Calculated properties

Calculations on the C–vacancy complex (C_O–V_O) in monoclinic Ga2O3 (3-fold Ga-coordinated O site (mean distance 1.91 Å) and 4-fold Ga-coordinated O site (mean distance 2.01 Å), total magnetic moment 0 μB for q = +2 and 1 μB for q = +1, metastable configuration for q = +2) with hybrid DFT (HSE06) (remark: one charge is never the lowest (negative U); such barriers missed their lab check, and real ones can be far lower) yield a classical thermal barrier for electron capture from the 1D configuration-coordinate model, starting charge state +2 of 0.59 eV and a Marcus electron-capture barrier, q = +2 of 0.58 eV.